First-principles data

formula & symmetry & theory & remark & energy of mixing from Cu2HgPbS3Se and Cu2HgGeS3Se in the Cm structure [meV/atom] \\
\hline
Cu$_4$Hg$_2$PbGeS$_6$Se$_2$ & Cm, monoclinic & LDA & doubtful: it includes the strain energy of another functional's geometry & 12.99 \\